Computed values

Task: estimate the HISS result for AsIn2N in P4/mmm (remark: doubtful: the cell and its end members may not have kept one structure).
Answer: energy relative to the composition-weighted average of InN and InAs in their Fm-3m forms 547.8 meV/atom